First-principles data

At the RPBE//r²SCAN+rVV10 level, the etch step *Zr + *OH + HF(g) + H2O(g) → *Zr-F + H2O(g) + H2O(g) (HF turning OH into H2O, with H2O as the proton's relay) on hydroxylated monoclinic ZrO2(-111) with 2.3 terminal OH, 2.3 bridging OH and 2.3 H2O per nm² (simulation cell of 1.33 nm²) (remark: not checked against measurements; a better way to the gas may need less; no saddle was found; the barrier from the intact adsorbed state is unknown) shows an overall activation energy (maximum energy rise from any state to any later state, desorption included) of 0.71 eV.
According to HSE06-D3(BJ)//r²SCAN+rVV10, the ligand transfer F* + AlCl(CH3)2 → Cl* + AlF(CH3)2, which hands Cl to the added Zn atom (originally bonded to 5 F) on ZnF2(110) carrying one additional ZnF2 formula unit (surface area of 1.65 nm² per cell) (remark: r2SCAN+rVV10 missed its lab check on barriers; a higher saddle may lie on the way; the product has a lower form) has an overall energy barrier, desorption included (largest energy rise from any state to any later state) of 2.07 eV.
According to r²SCAN+rVV10, the reaction O-Y(C5H5)2* + H2O → O-Y(C5H5)(OH)* + CpH (co-reactant's ligand exchange; following O-H* + YCp3 → O-Y(C5H5)2* + CpH; the grafted Y is bonded to one O and one OH of the surface) on α-cristobalite SiO2(101) surface with 4.9 single silanol groups/nm² (in-plane supercell area of 1.63 nm²) (remark: this method missed its lab check on barriers; the path ends above the lowest product, and the step's own rise may be far lower) has an overall activation energy (maximum energy increase from any state to any later state, including desorption) of 1.87 eV.
At the rev-vdW-DF2 level, F diffusion into the Si-terminated TaSi2(10-12) surface (4.9 at./nm² of adsorbed F (5 per simulation cell), surface-to-subsurface migration of the weakest-bound atom between its most stable sites, final depth up to 2.15 Å, others as surface spectators) (remark: not checked against measurements) shows an overall electronic energy barrier (w/o ZPVE) of 3.66 eV, a change in the energy barrier on including zero-point energy of 0 eV and a pre-exponential factor k_0 of the rate coefficient at 300 °C of 8.7e+11 s⁻¹.
According to RPBE on rescaled rev-vdW-DF2 geometries, B penetration into W(100) (from the most stable adsorbed state of B to its most stable absorbed state at depth ≤ 2.15 Å, at 1.2 atoms/nm²) (remark: not checked against measurements; the saddle leads to a state with a displaced host atom) has an overall electronic energy barrier (w/o ZPVE) of 2.44 eV.
At the rev-vdW-DF2//r²SCAN+rVV10 level, the ligand transfer F* + BCl3 → Cl* + BFCl2, which hands Cl to a top Hf atom (originally bonded to 6 F) on (100) surface of HfF4 (surface area of 1.52 nm² per cell) (remark: r2SCAN+rVV10 missed its lab check on barriers; a more strongly bound state lies off this path) shows an overall energy barrier, desorption included (largest energy rise from any state to any later state) of 0.25 eV.
According to r²SCAN+rVV10, the reaction N-H* + HfCl4 → N-HfCl3* + HCl (first ligand exchange) on Si(100)-(2×1), with one NH2 and one H on each dimer, and every NH2 on the same side of the row (1.18 nm² cell) (remark: this method missed its lab check on barriers; a higher saddle may lie on the way; the path ends above the lowest product, and the step's own rise may be far lower) has an overall activation energy, largest rise from any state to a later one, with desorption included of 2.28 eV.
At the rev-vdW-DF2 level, inward diffusion of F at the Rh(110) surface (1.6 F atoms/nm², from its most stable site on the surface to that up to 2.15 Å deep) (remark: not checked against measurements; the saddle leads to a state with a displaced host atom) shows an overall electronic energy barrier (w/o ZPVE) of 4.71 eV, a change in the energy barrier on including zero-point energy of -0.01 eV and a pre-exponential factor k_0 of the rate coefficient at 300 °C of 1.9e+12 s⁻¹.
At the HSE06-D3(BJ)//r²SCAN+rVV10 level, the ligand transfer F* + SiF3Cl → Cl* + SiF4, which hands Cl to a top Zn atom (originally bonded to 4 F and 1 O) on fluorinated ZnO(10-10) in the wurtzite structure, 11.9×10¹⁴ F/cm² (surface area of 1.34 nm² per cell) (remark: r2SCAN+rVV10 missed its lab check on barriers; a higher saddle may lie on the way; other bonds change too; the product has a lower form; the saddle covers only a later part of the step; the saddle may be that of another motion; the surface is metastable, as it has a lower form) shows an overall energy barrier, desorption included (largest energy rise from any state to any later state) of 0.80 eV.
At the RPBE//r²SCAN+rVV10 level, the etch step *Mg + *OH + HCl(g) → *Mg-Cl + H2O(g) (HCl turning OH into H2O; once the site has reacted with 1 HCl) on clean MgO(100) surface (simulation cell of 1.41 nm²) (remark: not checked against measurements; a higher saddle may lie on the way; includes a rearrangement after desorption) shows an overall activation energy (maximum energy rise from any state to any later state, desorption included) of 0.96 eV.
At the RPBE on rescaled rev-vdW-DF2 geometries level, outward diffusion of hydrogen at the Mo/Si-terminated tetragonal MoSi2(110) surface (hydrogen at 1.9 atoms/nm², resurfacing from the most favorable site at most 2.15 Å deep to the most favorable surface site) (remark: not checked against measurements) shows an overall electronic energy barrier (w/o ZPVE) of 0.18 eV.
According to r²SCAN+rVV10, the etch step *Ga + *SbH2 + HCl(g) → *Ga-Cl + SbH3(g) (HCl turning SbH2 into SbH3; once the site has reacted with 2 HCl) on clean GaSb(110) surface (simulation cell of 1.58 nm²) (remark: not checked against measurements; a better way to the gas may need less; a higher saddle may lie on the way; the saddle covers only a later part of the step) has an overall activation energy (maximum energy rise from any state to any later state, desorption included) of 1.31 eV.
According to HSE06-D3(BJ)//r²SCAN+rVV10, the ligand transfer F* + SiHCl(CH3)2 → Cl* + SiHF(CH3)2, which hands Cl to a top Ga atom (originally bonded to 6 F) on sixfold-coordinated site on GaF3(01-12) (surface area of 2.01 nm² per cell) (remark: r2SCAN+rVV10 missed its lab check on barriers; a lower path may exist; a more strongly bound state lies off this path) has an overall energy barrier, desorption included (largest energy rise from any state to any later state) of 1.21 eV.
At the rev-vdW-DF2//r²SCAN+rVV10 level, the ligand transfer F* + AlCl(CH3)2 → CH3* + AlFCl(CH3), which hands CH3 to a top Al atom (originally bonded to 3 O and 3 F; already with 1 CH3 in place of as many F) on fluorinated α-Al2O3(0001), with 15.3 F per nm² (1.37 nm² cell) (remark: r2SCAN+rVV10 missed its lab check on barriers; a lower path may exist; a surface atom is also pulled from its site; other bonds change too; the product has a lower form) shows an overall energy barrier, desorption included (largest energy rise from any state to any later state) of 1.85 eV.
According to r²SCAN+rVV10, the reaction O-H* + O-Ti(OH)3* → (O)2Ti(OH)2* + H2O (condensation; following O-H* + TiCl4 → O-TiCl3* + HCl and then O-TiCl3* + H2O → O-TiCl2(OH)* + HCl and then O-TiCl2(OH)* + H2O → O-TiCl(OH)2* + HCl and then O-TiCl(OH)2* + H2O → O-Ti(OH)3* + HCl; the grafted Ti is bonded to two O of the surface) on hydroxylated anatase TiO2(001) (4.7 terminal OH nm⁻²) (A = 1.28 nm² per surface cell) (remark: not checked against measurements; the path ends above the lowest product, and the step's own rise may be far lower) has an overall activation energy, largest rise from any state to a later one, with desorption included of 1.94 eV.
According to BEEF-vdW on rescaled rev-vdW-DF2 geometries, N in-diffusion at Al/Ir-terminated IrAl(110) (3 N adatoms per cell (5.9 per nm²), the least tightly bound one going from its lowest-energy absorbed state up to 2.15 Å deep to the lowest-energy one 2.15–4.3 Å deep, the rest staying on the surface) (remark: not checked against measurements; the layer reconstructs the surface, and other reconstructions may be lower) has an overall electronic energy barrier (w/o ZPVE) of 2.24 eV.